Computed values

At the r2SCAN+rVV10 level, the reaction Mo(cht)(CO)3 → Mo(cht)(CO)2* + CO (Mo(cht)(CO)3 = tricarbonyl(cycloheptatriene)molybdenum) on AlN(0001) with 75% of the surface Al atoms bearing NH2 and 25% bearing NH3 (1.00 nm² cell) (remark: not checked against measurements; the polar slab has an unscreened field) shows a reaction energy (from the separated reactants to the adsorbed products) of 0.60 eV, a reaction energy (from the separated reactants to the separated products) of 0.81 eV and a desorption energy of the gaseous product of 0.21 eV.
According to rev-vdW-DF2//r2SCAN+rVV10, the reaction O-H* + O-GaMe2* → (O)2GaMe* + CH4 (later ligand exchange; following O-H* + GaMe3 → O-GaMe2* + CH4; the grafted Ga is bonded to one O and one OH of the surface) on hydroxylated ZnO (wurtzite) (0001), 5.6 bridging OH/nm^2 (1.08 nm² cell) (remark: not checked against measurements; may be largely strain; the polar slab has an unscreened field) has a reaction energy (to the separated products) of 0.32 eV, a reaction energy (to the adsorbed products, before desorption) of 0.10 eV and a desorption energy of the gaseous product of 0.23 eV.
At the rev-vdW-DF2//r2SCAN+rVV10 level, the reaction H* + H* → H2(g) (recombinative desorption) at two bonded surface atoms (Si-H and Si-H) on Si(110)-H surface (1.25 nm² cell) (remark: not checked against measurements) shows a reaction energy (to the separated products) of 2.02 eV, a reaction energy (to the adsorbed products, before desorption) of 1.95 eV and a desorption energy of the gaseous product of 0.06 eV.
According to RPBE//rev-vdW-DF2, the reaction Ta((CH3)3CN)(N(CH3)2)2* → Ta(N(CH3)2)2* + (CH3)3CN* on Si-terminated TaSi2(10-12) (remark: this method puts whole depositions too far uphill) has a reaction energy (each species adsorbed separately) of -0.40 eV.
At the RPBE//rev-vdW-DF2 level, the surface reaction CH3CN(ads) + O(ads) → CH2CN(ads) + OH(ads) on Mo(110) (remark: not checked against measurements) shows a reaction energy (each species adsorbed separately) of 1.52 eV.
At the HSE06-D3(BJ)//r2SCAN+rVV10 level, the reaction [C7H5O2]* + MoO2Cl2 → Cl* + [C7H5O2]MoO2Cl at a full inhibitor layer of benzoic acid (bound by PhCOOH + NH2* → C7H5O2* + NH3; 4.3 per nm²) on amorphous Si3N4 surface with 4.3 NH2 nm⁻² and 4.3 NH nm⁻² (1.16 nm² cell) (remark: not checked against measurements; its edge-sharing tetrahedra may be unusually reactive; one patch of a glass that a learned potential made; the slab has a lower form) shows a reaction energy (from the separated reactants to the adsorbed products) of 0.22 eV and a reaction energy (from the separated reactants to the separated products) of 0.59 eV.
At the rev-vdW-DF2 level, Rh–acac bond cleavage on Rh(211) (Rh(acac)(CO)2* → Rh(CO)2* + acac*) (acac: acetylacetonate) (remark: this method puts whole depositions too far uphill) shows a reaction energy (each species adsorbed separately) of -0.29 eV.
According to optB88-vdW//rev-vdW-DF2, the surface reaction CHC(ads) + O(ads) → C2(ads) + OH(ads) on Ir(211) (remark: not checked against measurements) has a reaction energy (each species adsorbed separately) of 0.52 eV.
According to RPBE//r2SCAN+rVV10, the etch step *Al + *OH + HF(g) → *Al-F + H2O(g) (HF turning OH into H2O; once the site has reacted with 1 HF) on clean α-Al2O3(0001) surface (1.37 nm² cell) (remark: not checked against measurements; a surface atom is also pulled from its site) has a reaction energy (from the separated reactants to the separated products) of 0.67 eV and a reaction energy (from the separated reactants to the adsorbed products, before desorption) of 0.05 eV.
At the optB88-vdW//r2SCAN+rVV10 level, the reaction Hf(NMe2)4 → Hf(NMe2)3* + NMe2* (Hf(NMe2)4 = tetrakis(dimethylamido)hafnium) on monoclinic ZrO2(-111), hydroxylated (4.5 bridging OH per nm²) (1.33 nm² cell) (remark: not checked against measurements) shows a reaction energy (from the separated reactants to the adsorbed products) of -2.40 eV.
According to r2SCAN+rVV10//rev-vdW-DF2, the reaction Si(CH3)(OCH(CH2N(CH3)2)(CH3))* → SiOCH(CH2N(CH3)2)(CH3)* + CH3* on Cu(111) (remark: not checked against measurements) has a reaction energy (each species adsorbed separately) of 0.94 eV.
According to rev-vdW-DF2, the reaction CHCC* → CH* + C2* on Al/Ni-terminated NiAl(110) (remark: not checked against measurements) has a reaction energy (each species adsorbed separately) of 0.08 eV.
According to RPBE//rev-vdW-DF2, SiF(CH3)3* → Si(CH3)3* + F* on Ru(0001) (remark: not checked against measurements) has a reaction energy (each species adsorbed separately) of 0.94 eV.
According to rev-vdW-DF2, the reaction CH3CH2CH3* → CH3CH2CH2* + H* on Si-terminated hexagonal MoSi2(10-11) (remark: not checked against measurements) has a reaction energy (each species adsorbed separately) of -0.28 eV.
According to rev-vdW-DF2, the transformation of surface-bound Ti(NH3)Cl into surface-bound Ti(HCl)(NH2) on the nitrogen/titanium-terminated (100) face of TiN (remark: this method puts whole depositions too far uphill) has a reaction energy (each species adsorbed separately) of 1.62 eV.
According to PBE0-D3(BJ) on r2SCAN+rVV10 geometries, the reaction Si-O + H2O → Si-OH + H-O of one molecule with one Si-O bond in OSG (SiCOH) with a Si-CH2-Si to Si-O-Si ratio of 1:3 (Si32C16O48H32 cell) (at one 1.64 Å bond picked as typical, with the attacked Si bonded to 2 O and 2 C, and the leaving O to 2 Si at an angle of 131° to the bond) (remark: the same calculation in r2SCAN+rVV10 missed its lab check on reaction energies; the glass is a bond-switching model) has a reaction energy (from the free gas and the empty glass, negative if favourable) of 0.93 eV.